amorphous In-Zn oxide (In:Zn = 2:1), O atom (bonded to 4 In at 2.05 to 2.45 Å), defect-free, quenched sample 3; r²SCAN with semicore states (remark: such values missed their lab check; a learned potential made the glass); ¹⁷O quadrupolar coupling constant C_Q: -2.58 MHz
In-Ga-Zn oxide (amorphous, 2:3:1 metal atomic ratio), O atom (bonded to 1 In and 2 Ga; 2.51 Å from the defect) at an O vacancy holding one H (charge -1; as H on metal; the missing O was bonded to 1 In and 2 Ga; nearest metals In at 1.8 Å, Ga at 1.8 Å, Ga at 2.4 Å, Zn at 2.8 Å and In at 2.9 Å); HSE06 on r²SCAN geometries (remark: such values missed their lab check; a learned potential made the glass; metals trap two of the electrons, and in HSE06 such forms are almost never as stable as charge +1); ¹⁷O quadrupolar coupling constant C_Q: 4.70 MHz
amorphous In-Ga-Zn oxide (In:Ga:Zn = 3:1:1), O atom (bonded to 3 In and 1 Zn; 3.35 Å from the defect) at an O vacancy (charge 0; the missing O was bonded to 4 In; nearest metals In at 1.8 Å, In at 1.9 Å, In at 2.3 Å, In at 2.8 Å and Zn at 3.8 Å); DFT-r2SCAN (remark: such values missed their lab check; a learned potential made the glass; the structure isn't a minimum in HSE06; includes a lasting rearrangement of the glass); ¹⁷O quadrupolar coupling constant C_Q: -2.00 MHz; quadrupolar asymmetry: 0.62
In-Ga-Zn oxide (amorphous, 1:3:6 metal atomic ratio), O atom (bonded to 2 Ga and 1 Zn; 3.14 Å from the defect) at an O vacancy (charge 0; the missing O was bonded to 2 Ga and 1 Zn; nearest metals Ga at 1.5 Å, Ga at 1.6 Å, Zn at 2.4 Å, Ga at 3.3 Å and Zn at 3.5 Å); LAK on r²SCAN geometries (remark: such values missed their lab check; a learned potential made the glass); ¹⁷O quadrupolar coupling constant C_Q: 4.17 MHz
amorphous oxide of In and Zn in the atomic ratio 1:2, O atom (bonded to 1 In and 2 Zn; to 1 In and 3 Zn without the defect; 2.41 Å from the defect) at an O vacancy (charge +2; the missing O was bonded to 2 In and 1 Zn; nearest metals In at 2.1 Å, Zn at 2.2 Å, In at 2.3 Å, Zn at 2.6 Å and Zn at 3.2 Å); LAK on r²SCAN geometries (remark: such values missed their lab check; a learned potential made the glass); ¹⁷O quadrupolar coupling constant C_Q: 2.56 MHz
In-Ga-Zn oxide (amorphous, 10:1:1 metal atomic ratio), O atom (bonded to 3 In; 2.66 Å from the defect) at an O vacancy (charge 0; the missing O was bonded to 3 In and 1 Zn; nearest metals In at 2.1 Å, In at 2.1 Å, Zn at 2.6 Å, In at 2.9 Å and Zn at 3.7 Å); HSE06 on r²SCAN geometries (remark: such values missed their lab check; a learned potential made the glass); ¹⁷O quadrupolar coupling constant C_Q: 5.05 MHz
amorphous oxide of Ga and Zn in the atomic ratio 1:1, O atom (bonded to 1 Ga and 2 Zn; 3.47 Å from the defect) at an O vacancy (charge 0; the missing O was bonded to 4 Zn; nearest metals Zn at 1.8 Å, Zn at 1.8 Å, Zn at 1.9 Å, Zn at 3.0 Å and Ga at 3.3 Å); LAK on r²SCAN geometries (remark: such values missed their lab check; a learned potential made the glass); ¹⁷O quadrupolar coupling constant C_Q: 3.44 MHz
amorphous In-Ga-Zn oxide (In:Ga:Zn = 1:3:2), O atom (bonded to 1 In, 1 Ga and 2 Zn; 2.97 Å from the defect) at interstitial H (charge +1; as a hydroxyl; nearest metals Zn at 2.3 Å, In at 2.6 Å, Ga at 2.8 Å, Zn at 2.9 Å and Ga at 2.9 Å); HSE06 on r²SCAN geometries (remark: such values missed their lab check; a learned potential made the glass; includes a lasting rearrangement of the glass); ¹⁷O quadrupolar coupling constant C_Q: 3.22 MHz
Ga2O3 in the amorphous phase, O atom (bonded to 3 Ga; 3.68 Å from the defect) at interstitial H (charge -1; as a hydroxyl; nearest metals Ga at 2.4 Å, Ga at 2.4 Å, Ga at 2.5 Å, Ga at 3.0 Å and Ga at 3.2 Å); HSE06 on r²SCAN geometries (remark: such values missed their lab check; a learned potential made the glass; metals trap two of the electrons); ¹⁷O quadrupolar coupling constant C_Q: 4.90 MHz
amorphous In-Ga oxide (In:Ga = 2:1), O atom (bonded to 2 In and 1 Ga; 3.78 Å from the defect) at an O vacancy (charge 0; the missing O was bonded to 2 In and 2 Ga; nearest metals In at 1.8 Å, Ga at 1.8 Å, In at 2.1 Å, Ga at 2.3 Å and Ga at 3.7 Å); HSE06 on r²SCAN geometries (remark: such values missed their lab check; a learned potential made the glass); ¹⁷O quadrupolar coupling constant C_Q: 4.26 MHz
amorphous oxide of In and Zn in the atomic ratio 5:1, O atom (bonded to 3 In and 1 Zn; 3.12 Å from the defect) at interstitial H (charge -1; as a hydroxyl; nearest metals Zn at 2.5 Å, Zn at 2.6 Å, In at 2.7 Å, In at 2.7 Å and In at 2.8 Å); LAK on r²SCAN geometries (remark: such values missed their lab check; a learned potential made the glass; it may ionize in a larger cell; metals trap two of the electrons, and in HSE06 such forms are almost never as stable as charge +1); ¹⁷O quadrupolar coupling constant C_Q: 2.39 MHz
amorphous oxide of In and Zn in the atomic ratio 1:3, O atom (bonded to 1 In and 3 Zn; 3.54 Å from the defect) at an O vacancy with one H 2.1 Å away (charge -1; as H on metal; the missing O was bonded to 2 In and 2 Zn; the metals nearest to the vacant site are Zn at 1.7 Å, In at 2.0 Å, Zn at 2.3 Å, In at 2.6 Å and Zn at 2.6 Å); HSE06 on r²SCAN geometries (remark: such values missed their lab check; a learned potential made the glass; it may ionize in a larger cell; metals trap two of the electrons, and in HSE06 such forms are almost never as stable as charge +1); ¹⁷O quadrupolar coupling constant C_Q: -1.83 MHz
amorphous oxide of In and Ga in the atomic ratio 1:2, O atom (bonded to 1 In and 3 Ga; 3.73 Å from the defect) at an O vacancy (charge 0; the missing O was bonded to 3 In and 1 Ga; nearest metals Ga at 1.8 Å, In at 2.0 Å, In at 2.0 Å, In at 2.8 Å and In at 3.6 Å); DFT-r2SCAN (remark: such values missed their lab check; a learned potential made the glass); ¹⁷O quadrupolar coupling constant C_Q: -2.18 MHz; quadrupolar asymmetry: 0.55
amorphous In-Ga-Zn oxide (In:Ga:Zn = 5:1:6), O atom (bonded to 4 In at 2.16 to 2.24 Å), defect-free, quenched sample 6; LAK on r²SCAN geometries (remark: such values missed their lab check; a learned potential made the glass); ¹⁷O quadrupolar coupling constant C_Q: -1.39 MHz
amorphous oxide of In and Ga in the atomic ratio 1:5, O atom (bonded to 1 In and 2 Ga at 1.87 to 2.10 Å), quenched sample no. 5, free of defects; LAK on r²SCAN geometries (remark: such values missed their lab check; a learned potential made the glass); ¹⁷O quadrupolar coupling constant C_Q: 4.74 MHz
In-Ga-Zn oxide (amorphous, 1:2:1 metal atomic ratio), O atom (bonded to 1 In, 1 Ga and 1 Zn; 3.66 Å from the defect) at interstitial H (charge -1; as a hydroxyl; nearest metals Ga at 2.4 Å, Zn at 2.6 Å, In at 3.0 Å, Ga at 3.1 Å and Ga at 3.5 Å); LAK on r²SCAN geometries (remark: such values missed their lab check; a learned potential made the glass; it may ionize in a larger cell; metals trap two of the electrons, and in HSE06 such forms are almost never as stable as charge +1); ¹⁷O quadrupolar coupling constant C_Q: 4.38 MHz
amorphous oxide of In and Zn in the atomic ratio 1:5, O atom (bonded to 1 In and 3 Zn; 3.86 Å from the defect) at an O vacancy holding one H (charge -1; as H on metal; the missing O was bonded to 1 In and 3 Zn; nearest metals Zn at 1.7 Å, Zn at 1.9 Å, In at 2.1 Å, Zn at 2.6 Å and Zn at 2.9 Å); LAK on r²SCAN geometries (remark: such values missed their lab check; a learned potential made the glass; it may ionize in a larger cell; metals trap two of the electrons, and in HSE06 such forms are almost never as stable as charge +1); ¹⁷O quadrupolar coupling constant C_Q: -2.51 MHz
In-Ga-Zn oxide (amorphous, 2:1:3 metal atomic ratio), O atom (bonded to 1 In, 1 Ga and 2 Zn; to 1 In and 2 Zn without the defect; 3.51 Å from the defect) at an O vacancy holding two H (charge +2; as one H on metal and a hydroxyl; the missing O was bonded to 1 Ga and 3 Zn; nearest metals Zn at 1.9 Å, Zn at 2.0 Å, Zn at 2.3 Å, Ga at 3.1 Å and Zn at 3.4 Å); LAK on r²SCAN geometries (remark: such values missed their lab check; a learned potential made the glass); ¹⁷O quadrupolar coupling constant C_Q: -1.93 MHz
low-density amorphous InGaZnO4 (4.75 g/cm³), O atom (bonded to 2 Ga and 1 Zn; 2.78 Å from the defect) at an O vacancy (charge +2; the missing O was bonded to 2 Ga and 2 Zn; nearest metals Ga at 1.7 Å, Zn at 2.1 Å, Ga at 2.5 Å, Zn at 2.7 Å and Ga at 3.1 Å); DFT-r2SCAN (remark: such values missed their lab check; a learned potential made the glass; includes a lasting rearrangement of the glass); ¹⁷O quadrupolar coupling constant C_Q: 5.11 MHz; quadrupolar asymmetry: 0.36
In-Ga-Zn oxide (amorphous, 2:1:2 metal atomic ratio), O atom (bonded to 1 In and 3 Zn; 3.05 Å from the defect) at an O vacancy holding one H (charge +1; as H on metal; the missing O was bonded to 2 Ga and 1 Zn; nearest metals Ga at 1.7 Å, Zn at 2.1 Å, Ga at 2.8 Å, Zn at 2.9 Å and In at 3.4 Å); HSE06 on r²SCAN geometries (remark: such values missed their lab check; a learned potential made the glass; includes a lasting rearrangement of the glass); ¹⁷O quadrupolar coupling constant C_Q: 1.66 MHz
amorphous oxide of Ga and Zn in the atomic ratio 2:1, O atom (bonded to 2 Ga and 1 Zn; 3.09 Å from the defect) at an O vacancy holding one H (charge +1; as H on metal; the missing O was bonded to 2 Ga and 1 Zn; nearest metals Ga at 1.7 Å, Zn at 2.0 Å, Ga at 2.5 Å, Zn at 2.9 Å and Ga at 3.1 Å); LAK on r²SCAN geometries (remark: such values missed their lab check; a learned potential made the glass; includes a lasting rearrangement of the glass); ¹⁷O quadrupolar coupling constant C_Q: 4.98 MHz
In-Ga-Zn oxide (amorphous, 2:1:1 metal atomic ratio), O atom (bonded to 2 In and 1 Ga; 2.81 Å from the defect) at an O vacancy holding one H (charge -1; as H on metal; the missing O was bonded to 3 In and 1 Zn; nearest metals Zn at 1.7 Å, In at 1.9 Å, In at 2.0 Å, In at 2.4 Å and Ga at 3.7 Å); HSE06 on r²SCAN geometries (remark: such values missed their lab check; a learned potential made the glass; it may ionize in a larger cell; metals trap two of the electrons, and in HSE06 such forms are almost never as stable as charge +1; the sign means little, as η is near 1); ¹⁷O quadrupolar coupling constant C_Q: 4.75 MHz
amorphous oxide of In and Ga in the atomic ratio 1:1, O atom (bonded to 3 Ga; 2.49 Å from the defect) at interstitial H (charge -1; as H on metal; nearest metals In at 1.8 Å, In at 2.2 Å, In at 2.5 Å, Ga at 3.0 Å and Ga at 3.2 Å); LAK on r²SCAN geometries (remark: such values missed their lab check; a learned potential made the glass; usually not the lowest form at this charge); ¹⁷O quadrupolar coupling constant C_Q: 5.86 MHz
In-Ga-Zn oxide (amorphous, 5:1:3 metal atomic ratio), O atom (bonded to 3 In and 1 Zn; 3.04 Å from the defect) at an O vacancy with one H 2.4 Å away (charge -1; as H on metal; the missing O was bonded to 2 In, 1 Ga and 1 Zn; the metals nearest to the vacant site are In at 1.5 Å, In at 1.8 Å, Zn at 2.6 Å, Ga at 2.9 Å and Zn at 3.7 Å); LAK on r²SCAN geometries (remark: such values missed their lab check; a learned potential made the glass; it may ionize in a larger cell; metals trap two of the electrons, and in HSE06 such forms are almost never as stable as charge +1); ¹⁷O quadrupolar coupling constant C_Q: -1.37 MHz
In-Ga-Zn oxide (amorphous, 3:2:1 metal atomic ratio), O atom (bonded to 2 In, 1 Ga and 1 Zn; to 2 In and 1 Ga without the defect; 3.45 Å from the defect) at an O vacancy holding two H (charge 0; as two H on metals; the missing O was bonded to 2 In, 1 Ga and 1 Zn; nearest metals Zn at 1.7 Å, Ga at 2.0 Å, In at 2.8 Å, In at 2.8 Å and In at 3.2 Å); LAK on r²SCAN geometries (remark: such values missed their lab check; a learned potential made the glass; includes a lasting rearrangement of the glass); ¹⁷O quadrupolar coupling constant C_Q: 2.82 MHz
amorphous oxide of Ga and Zn in the atomic ratio 5:1, O atom (of a hydroxyl; neighbours Ga at 1.96 Å (which has 5 O), Ga at 1.97 Å (5 O); H at 0.974 Å; 0.97 Å from the defect) at interstitial H (charge -1; as a hydroxyl; nearest metals Ga at 2.4 Å, Ga at 2.5 Å, Ga at 2.5 Å, Ga at 2.7 Å and Ga at 2.9 Å); DFT-r2SCAN (remark: such values missed their lab check; a learned potential made the glass; metals trap two of the electrons; includes a lasting rearrangement of the glass); ¹⁷O quadrupolar coupling constant C_Q: -6.42 MHz; quadrupolar asymmetry: 0.82
In-Ga-Zn oxide (amorphous, 4:1:1 metal atomic ratio), O atom (bonded to 2 In and 1 Ga at 1.79 to 2.15 Å), quenched sample no. 6, free of defects; r²SCAN with semicore states (remark: such values missed their lab check; a learned potential made the glass); ¹⁷O quadrupolar coupling constant C_Q: 4.44 MHz
In-Ga-Zn oxide (amorphous, 1:4:1 metal atomic ratio), O atom (bonded to 2 Ga and 1 Zn at 1.81 to 2.07 Å), quenched sample no. 3, free of defects; r²SCAN with semicore states (remark: such values missed their lab check; a learned potential made the glass); ¹⁷O quadrupolar coupling constant C_Q: 6.08 MHz
In2O3 in the amorphous phase, O atom (bonded to 3 In; 2.84 Å from the defect) at an O vacancy holding two H (charge 0; as two H on metals; the missing O was bonded to 4 In; nearest metals In at 2.0 Å, In at 2.2 Å, In at 2.3 Å, In at 2.4 Å and In at 3.3 Å); DFT-r2SCAN (remark: such values missed their lab check; a learned potential made the glass); ¹⁷O quadrupolar coupling constant C_Q: 4.95 MHz; quadrupolar asymmetry: 0.60
amorphous oxide of Ga and Zn in the atomic ratio 1:5, O atom (bonded to 1 Ga and 2 Zn; 2.95 Å from the defect) at an O vacancy holding one H (charge +1; as H on metal; the missing O was bonded to 1 Ga and 3 Zn; nearest metals Ga at 1.8 Å, Zn at 2.1 Å, Zn at 2.6 Å, Zn at 2.8 Å and Ga at 3.2 Å); HSE06 on r²SCAN geometries (remark: such values missed their lab check; a learned potential made the glass); ¹⁷O quadrupolar coupling constant C_Q: 5.28 MHz